crystal; symmetry; system; theory; remark; result
homogeneous gas-phase protolytic reaction between Zn(C2H5)(NH2) and NH3 producing Zn(NH2)2 and C2H6; -; -; transition-state theory with Eckart tunneling on ωB97M-V//ωB97X-D3(BJ); this method missed its lab check on rates; "log10 P_rxn (per collision, T = 100 °C, high-pressure limit) -18.9; log10 P_rxn (per collision, T = 200 °C, high-pressure limit) -16.0; log10 P_rxn (per collision, T = 300 °C, high-pressure limit) -14.0; log10 P_rxn (per collision, T = 400 °C, high-pressure limit) -12.6"
alpha-quartz SiO2; P3_221; substitutional Hg on the Si site, charge +1, spin 3/2, about C1 symmetry, nucleus: O with 2 Si at 1.60 to 1.62 Å, 2.54 Å from the atom with the most spin; PBEsol on HSE06 geometries; "a lower, rearranged state exists; the ground state is unsure"; "¹⁷O isotropic hyperfine coupling constant -5.77 MHz; ¹⁷O dipolar hyperfine coupling T (A∥ = a_iso + 2T) -3.04 MHz; electric quadrupole interaction constant eQV_zz/h of O-17 -4.72 MHz; ∫(ρ↑ − ρ↓) dV over the atom's Voronoi cell 0.059 electrons"
HfZrO4; Cmmm; interstitial Mn, with the pure elements as reservoirs; rev-vdW-DF2 with HSE06 band edges; "a lower state may be missing; not checked against measurements"; "formation energy for EF in the middle of the band gap 0.80 eV; stable charge state q at midgap EF 3 e"
H-covered Si(100)-p(2×1) with all dimers doubly occupied (one H per dimer Si); -; "C atom (in C5H7CuO2; bonded to O and 2 C; one of 2 alike) of the adsorbed product of the step Si-H* + Cu(acac)2 → Si-Cu(acac)* + Hacac, adsorbate coverage of 0.85 per nm²"; r²SCAN on r²SCAN+rVV10 geometries; the product may have lower forms; Bader charge on C in the ground state 0.77 e
Th diffusion in the Ir bulk; -; -; r²SCAN+rVV10; the same calculation in r2SCAN missed its lab check; activation energy of diffusion, Ea, with any defect formation energy included 3.25 eV
rutile GeO2; P42/mnm; Al on Ge's site next to Al on Ge's site, charge -1, spin 1/2, about Cs symmetry, nucleus: Al with 6 O at 1.84 to 2.01 Å, part of the defect, 2.01 Å from the atom with the most spin; DD-PBE0 on HSE06 geometries; the isotropic part lacks core polarization; "isotropic ²⁷Al HFCC -12.8 MHz; ²⁷Al anisotropic hyperfine constant b (A∥ = a + 2b) 0.96 MHz"
monoclinic ZrO2; -; defect pair of substitutional Ta on the Zr site and a missing O atom, charge 0, spin 1/2, on the O site with 4 Zr at a mean 2.21 Å, about C1 symmetry, nucleus: Zr with 7 O at 2.05 to 2.27 Å, 3.42 Å from the atom with the most spin; PBEsol on HSE06 geometries; -; ∫(ρ↑ − ρ↓) dV over the atom's Voronoi cell 0.013 electrons
orthorhombic Hf0.5Zr0.5O2(100) on amorphous SiO2; -; "O atom (bonded to 1 O at 1.46 Å, 2 Hf at 2.10 to 2.29 Å and 1 Zr at 2.21 Å; 2.5 Å from the defect's centre; 2.1 Å into the orthorhombic Hf0.5Zr0.5O2 from the interface) at an O vacancy with added 2 F (charge +2; 0.3 Å into the orthorhombic Hf0.5Zr0.5O2 from the interface) in a stack"; hybrid DFT (HSE06); "one small model of the interface; the alloy is an ordered stand-in; the defect has rebonded away from its first site"; IAO partial charge on O in the ground state -0.41 e
TaC; Fm-3m; substitutional Os on the Ta site, Δμi ≤ 0 and vacancy E_f ≥ 0 as the only bounds on the rich limits, no limits from other compounds; optB86b-vdW on r²SCAN geometries; not checked against measurements; "solution energy of Os under Ta-rich conditions, relative to bulk Os 3.10 eV; solution energy of Os under C-rich conditions, relative to bulk Os 2.50 eV"
cassiterite (SnO2); -; substitutional P on the O site, q = +3, P relaxed into a vacancy–P_i-like complex, phonon–electron scattering omitted, n_def = 1 × 10^20 cm^-3; HSE06 (partly with r²SCAN force constants) + T-matrix and Boltzmann transport; "the same calculation in r2SCAN missed its lab check on dopants that give free carriers; the defect's scattering is probably a little low"; "in-plane (⊥ c) lattice thermal conductivity at 300 K 18.4 W m-1 K-1; phonon thermal conductivity parallel to the c-axis at T = 300 K 26.3 W m-1 K-1"
IrAl; Pm-3m; W diffusing by the vacancy mechanism, substitutional on the Ir site, paired with V_Ir; PBEsol on r²SCAN geometries; "the same calculation in r2SCAN missed its lab check; may not be converged with the cell's size; a structure wasn't relaxed in its final electronic state; an upper bound"; activation energy for diffusion with a frozen-in vacancy concentration 5.10 eV
substitutional P on a Si site at the C54 TiSi2(001)/Ti-terminated TiN(111) coincidence interface; -; solute density one per 1.38 nm², 7:19 coincidence cell, 4.2° rotation, TiN strained by -3.1% and -3.6%, cell setting with a shortest and c longest; RPBE; "the same calculation in r2SCAN missed its lab check; an idealized interface, with no sites tried inside the TiN; the host has moments that may be an artifact; the interface was relaxed in a higher electronic state; the conductor would break within itself first"; Rice-Wang change in work of separation per solute atom, solute on the TiN fracture surface (negative if embrittling) -0.63 eV
NbN; P-6m2; Ge in an interstitial position; RPBE on r²SCAN geometries; "not checked against measurements; it pushes an atom of N off its site"; dissolution energy of Ge, referenced to bulk Ge 9.11 eV
NiGe; Pnma; MnP-type structure, axes b < a < c, in shear on (101) along [010], other stresses relaxed; DFT (PBEsol); -; "shear stress (true) at 1.4% applied shear strain 1.41 GPa; shear stress (true) at 3.5% applied shear strain 3.46 GPa; shear stress (true) at 7% applied shear strain 6.49 GPa; shear stress (true) at 8.8% applied shear strain 7.56 GPa; shear stress (true) at 9.6% applied shear strain 7.80 GPa; shear stress (true) at 10.5% applied shear strain 7.85 GPa"
unmodified (001) face of monoclinic-phase WO3; -; "etch step *OH + *OH → *O + H2O(g) (H2O forming from OH and a neighbouring OH; once the site has reacted with 2 HBr), 1.08 nm² surface cell"; RPBE//r²SCAN+rVV10; not checked against measurements; ΔE_des of the gaseous product 0.03 eV
solid Ho(bipy)(hfac)3; -; crystalline molecular solid, P21/c, 8 formula units per primitive unit cell, crystallographic disorder removed in the model; r²SCAN+rVV10//rev-vdW-DF2; the same calculation in rev-vdW-DF2 missed its lab check on differences between like compounds; "energy of sublimation in the static-lattice approximation 194.6 kJ mol⁻¹; Δ_subH at 298 K (approximated by static Δ_subE − 2RT) 189.6 kJ mol⁻¹"
MoCl4 + Cl2 → MoCl6 (gas phase, oxidative addition); -; -; transition-state theory with Eckart tunneling on PBE0-D3(BJ)//ωB97X-D3(BJ); "the same calculation in ωB97M-V missed its lab check on rates; needs a change of spin, so may be far slower; may be far slower at low pressure; a path in another spin may be far faster"; "log10 of the high-pressure-limit rate constant (cm³ molecule⁻¹ s⁻¹) for the triplet pathway at 100 °C -22.9; log10 of the high-pressure-limit rate constant (cm³ molecule⁻¹ s⁻¹) for the triplet pathway at 200 °C -20.9; log10 of the high-pressure-limit rate constant (cm³ molecule⁻¹ s⁻¹) for the triplet pathway at 300 °C -19.5; log10 of the high-pressure-limit rate constant (cm³ molecule⁻¹ s⁻¹) for the triplet pathway at 400 °C -18.5"
P-4m2 GaAlAs2 doped with 1.4×10²¹ cm⁻³ Cd (12.5% of the Ga sites); -; ordered alloy, periodic dopants in charge state q = 0, undoped lattice parameters from r2SCAN, w/o SOC; HSE06 on r²SCAN geometries; not checked against measurements; "Γ-valley energy relative to the conduction band minimum in the undoped host 0.049 eV; change in Γ-valley energy upon doping, measured from the conduction band edge 0.012 eV; height of the conduction valley at 0.94 of the Γ-to-M distance above the conduction band minimum in the pristine host 0.254 eV; doped-minus-undoped energy of the conduction valley at 0.94 of the way from Γ to M relative to the conduction band edge -0.076 eV"
the reaction WOCl4* + Si* → WOCl3* + SiCl* on Si-terminated tetragonal WSi2(112) precovered with 12.1 O per nm²; -; 1.24 nm² cell; optB88-vdW//rev-vdW-DF2; "the same calculation in rev-vdW-DF2 missed its lab check on clean surfaces' barriers; the surface itself rearranges; the layer rearranges into a higher form than its reference, and a lower one may exist; an adsorbed state may be short-lived; the barrier may be far too high, as the path may not begin at the reactant's lowest pose; may include a further rebuilding of the surface; a lower path may have been missed"; reverse activation barrier from the separately adsorbed products 3.73 eV
interstitial H in amorphous In-Sn oxide (In:Sn = 5:1); -; mean over O sites bonded to 2 In + 1 Sn; DFT (r2SCAN); "a learned potential made the glass; not checked against measurements"; ΔE_site relative to the average oxygen site (charge +1) -0.15 eV
β-Si3N4; -; defect pair of substitutional O on the N site and Si on the N site, charge -1, spin 1/2, on the N site with 3 Si at a mean 1.74 Å and the N site with 3 Si at a mean 1.74 Å, about C1 symmetry, nucleus: N with 3 Si at 1.72 to 1.78 Å, 1.78 Å from the atom with the most spin; hybrid DFT (HSE06); -; "principal component of A(¹⁴N) with the smallest absolute value 13.3 MHz; ¹⁴N principal hyperfine coupling constant (middle by magnitude) 13.4 MHz; principal ¹⁴N hyperfine coupling constant of largest magnitude 18.7 MHz; core contribution to A_iso(¹⁴N) -1.37 MHz"
AlI* dissociation to Al* + I* on P-precovered (5.5 nm⁻²) Al/Co-terminated CoAl(110); -; surface cell area 0.91 nm²; harmonic transition-state theory on optB88-vdW//rev-vdW-DF2; the same calculation in rev-vdW-DF2 missed its lab check on clean surfaces' barriers; "log10 of the reverse reaction rate per site in s⁻¹ at unit coverages and 300 °C 9.9; log10 of the reactive sticking coefficient at 300 °C 0.0"
Ba- and Nb-codoped o-Hf0.5Zr0.5O2 (Pca2₁), Ba at 6.25% and Nb at 12.5% of the cation sublattice; -; fully relaxed, single Hf13Zr13Nb4Ba2O64 SQS; DFT-LDA; not checked against measurements; theoretical E_gap (counting any defect levels) 2.5 eV
fluorine-terminated anatase TiO2(101) (5.2 terminal F/nm², 5.2 bridging F/nm²); -; "surface Ti atom (bonded to 2 F and 4 O, and to N of the adsorbate; 1.3 Å below the adsorbate-free surface's top heavy atom) beside intact adsorbed pyridine, adsorbate coverage of 0.86 per nm²"; r²SCAN ΔSCF on r²SCAN+rVV10 geometries; "its lab check passed, but had no case like this; its calibration, in a metal, may not carry over; less sure, as electrons probably drifted into a level that the hole pulls down; less sure for a transition metal in a compound"; binding energy Eb of the titanium 2p3/2 level with respect to the vacuum level of the surface without adsorbates (calibrated to one measured line) 465.69 eV
clean wurtzite ZnO(10-10); -; adsorbed product of the step SiH(NMe2)3 → SiH(NMe2)2* + NMe2*, adsorbate coverage of 0.75 per nm²; r²SCAN on r²SCAN+rVV10 geometries; the product may have lower forms; ΔE_vac (adsorbate-covered minus adsorbate-free surface) -1.12 eV
amorphous indium gallium zinc oxide with an atomic ratio of In:Ga:Zn = 1:1:4; -; "O atom (bonded to 2 In and 2 Zn; 3.41 Å from the defect) (the lower in coupling of 2 such) at an O vacancy (charge +2; the missing O was bonded to 1 In, 1 Ga and 2 Zn; nearest metals Zn at 2.6 Å, In at 2.6 Å, Ga at 2.7 Å, Zn at 2.8 Å and Ga at 3.2 Å)"; HSE06 on r²SCAN geometries; "such values missed their lab check; a learned potential made the glass"; ¹⁷O quadrupolar coupling constant C_Q -3.10 MHz
Ge replacing Al at the Σ5 (310) symmetric tilt boundary about [001] in the θ phase CuAl2; -; areal solute density 1/0.91 nm⁻²; DFT (PBEsol); not checked against measurements; E_seg at the most stable segregation site, relative to a substitutional site in bulk CuAl2 (negative if bound) -0.17 eV
Si(CH3)2(OSiH3)(CH2CH2CF3)(aq) + H3PO4(aq) → Si(CH3)2(CH2CH2CF3)(OP(O)(OH)2)(aq) + SiH3(OH)(aq); -; 1 M undissociated species in pure water, implicit solvent only; DLPNO-CCSD(T)/CBS//B3LYP-D4 plus ωB97M-V/SMD solvation; checked against only a few measurements; Gibbs free energy change for the reaction at 25 °C 5.3 kJ mol⁻¹
OH⁻-mediated Si–O bond scission in the SiO2 model cluster Si(OSiH3)F2-OSiH3 in water; -; no additional explicit waters, 1 M etchant, associative pathway; DLPNO-CCSD(T)/CBS//B3LYP-D4 plus ωB97M-V/SMD solvation; "this method missed its lab check; the change with temperature is unreliable; with so few waters the barrier may be far off"; log10 of the Eyring rate constant per bond (s⁻¹) at 80 °C and 1 M etchant 2.5
amorphous indium gallium zinc oxide with an atomic ratio of In:Ga:Zn = 2:3:1; -; "O atom (bonded to 3 Ga; 2.52 Å from the defect) at interstitial H (charge -1; as H on metal; nearest metals In at 1.8 Å, Ga at 1.9 Å, In at 2.5 Å, Zn at 2.6 Å and In at 3.2 Å)"; LAK on r²SCAN geometries; "such values missed their lab check; a learned potential made the glass; usually not the lowest form at this charge"; ¹⁷O quadrupolar coupling constant C_Q 4.29 MHz
Al(CH3)3 adsorbed on an Al/Ni-terminated NiAl(110) slab already carrying 2.4 dmap per nm²; -; 1.64 nm² cell, dmap: 1-dimethylamino-2-propoxide; optB88-vdW//rev-vdW-DF2; "the same calculation in rev-vdW-DF2 missed its lab check on clean surfaces; the layer has a lower arrangement that the search missed; the clean surface's cell may differ in width; it binds differently on the clean surface"; coverage-induced change in adsorption energy from the clean surface (positive if weaker) 0.38 eV
bare RuAl(110); -; ordered monolayer of the thiol C8H18S (R-SH → RS* + ½ H2, R = octyl), 3.19 molecules per nm², 2 per cell; BEEF-vdW on rev-vdW-DF2 geometries; "not checked against measurements; r2SCAN+rVV10's magnetism here may be an artefact"; "average reaction energy per adsorbate (uncoated surface and gas as reference, negative = favourable) -2.25 eV; work function Φ of the uncoated substrate 4.91 eV"